Simulation summary

Within r2SCAN, a C self-interstitial neighboring H in an interstitial position in C (Fd-3m, No. 227) (charge 0, Cs symmetry, local vibrational mode: the highest of 7, mainly a stretch of C-H) is found to have a proportion of the vibrational mode's kinetic energy localised on the hydrogen of the defect of 0.94, a proportion of the vibrational mode's kinetic energy localised on the carbon of the defect of 0.06 and an angle between ⟨110⟩ and the displacement of the defect H atom of 3 °.
The reaction PH2C(CH3)3(g) → PHC(CH3)3* + H* (dissociative adsorption; PHC(CH3)3 goes to the Al atom and H to the Sb atom) at two bonded surface atoms (bare Al and bare Sb) on bare AlSb(110) surface (in-plane supercell area 1.61 nm²) was studied in r2SCAN+rVV10, where its R(P-Al) in the transition-state geometry, new bond equals 2.38 Å, its R(H-Sb) in the transition-state geometry, new bond equals 1.86 Å, its transition-state interatomic distance of the P–H bond broken in the reaction equals 1.98 Å and its lower bound on the imaginary frequency of the transition state equals 651 cm⁻¹.
Within HSE06, polar orthorhombic (Pca21) Hf0.5Zr0.5O2 with Y on 6.25% of the cation sites and Cl on 3.12% of the anion sites (cell and ions relaxed to zero stress, single Hf15Zr15Y2O62Cl2 SQS cell) (remark: not checked against measurements) is found to have an arithmetic mean of the Voigt and Reuss bulk moduli of 189 GPa and a polycrystalline shear modulus in the Hill approximation of 103 GPa.
Within RPBE ΔSCF on r2SCAN+rVV10 geometries, a C atom (in CF; bonded to F, and to 3 Co of the surface) of reacted CF2 (split into CF (on Co) and F (on Co)) on clean Co(0001) (surface concentration Γ = 1.19 nm⁻²) (remark: its lab check passed, but had no case like this; other products may be lower) is found to have a C 1s core-level binding energy relative to EF (calibrated against one experimental peak) of 284.93 eV.
B on Al's site next to B on Al's site in wurtzite AlN (P63mc) (charge +1, spin 1/2, about C1 symmetry, nucleus: N with 1 B at 1.60 Å and 2 Al at 1.94 to 1.96 Å, with the most spin) was studied in HSE06, where its p-projected spin magnetization within the atom's PAW sphere equals 0.518 electrons.
Within RPBE + defect scattering theory, interstitial O next to a vacancy of Si in OsSi (Pm-3m) (remark: not checked against measurements; spin-orbit coupling would change it) is found to have a residual resistivity increase per at.% of defects, dilute limit of 43.3 μΩ cm per at.%.
O interstitial near the o-HfO2(100)/a-SiO2 interface (4.8 Å inside a-SiO2 from interface 1, Si coordination number 2 (q = 0) and 2 (q = -2)) was studied in HISS (remark: one site in one model; shallow levels aren't counted; the defect moves or rebonds away from this site; its depth differs with its charge), where its thermodynamically stable charge state at EF = E_VBM of orthorhombic HfO2 equals 0.00 e and its q_stable at EF = E_CBM of orthorhombic HfO2 equals -2 e.
A recoiling Si atom in Si3N4 (β-Si3N4 lattice, 4 N nearest neighbours, 182-atom supercell, 0 K, displacement direction [-0.54 0.06 0.49 -1], 34° from the closest bond direction, line passing 0.3 Å from the Si atom 3.0 Å ahead, one trajectory after a 97.2 eV kick) was studied in PBEsol on r2SCAN geometries (remark: not checked against measurements), where its highest potential energy of any trajectory frame, referenced to the ideal crystal equals 66.45 eV.
Within HSE06 on r2SCAN geometries, crystalline silicon (Fd-3m) with 7.7×10²⁰ cm⁻³ of zinc impurities occupying 1.56% of the lattice sites (periodically repeated neutral dopants, lattice constants fixed at the undoped r2SCAN values, no SOC) (remark: not checked against measurements; a negative gap means that bands overlap; its carriers are neither clearly free nor bound) is found to have a calculated gap between occupied and unoccupied bands of the doped supercell at the sampled k-points of -0.453 eV.
Within PBEsol, randomly placed S atoms on Ru sites in Ru (P63/mmc, No. 194) (concentration of 3.1 per 100 host sites) is found to have an RMS atomic displacement from lattice sites of 0.08 Å and a largest principal strain against the perfect crystal at equal volume, in any cell, uncertain by up to 2 points of 0.1 %.
Within r2SCAN on HSE06 geometries, a substitutional Ga impurity at the Mg site neighboring a substitutional Li impurity at the Mg site in MgO (net charge +1, electron spin 1/2, roughly Cs local symmetry) (remark: HSE06, which gave the structure, may spread the hole too far) is found to have a net unpaired spin on all gallium atoms combined of 0.00 electrons, a net unpaired spin on all lithium atoms combined of 0.00 electrons, a net unpaired spin on all magnesium atoms combined of -0.03 electrons and a net unpaired spin on all oxygen atoms combined of 1.03 electrons.
the reaction CH3NH* → CH3* + NH* on Si-terminated HfSi(210) (axes b < c < a) was studied in RPBE//rev-vdW-DF2 (remark: not checked against measurements), where its reaction energy with each species adsorbed separately equals -0.46 eV.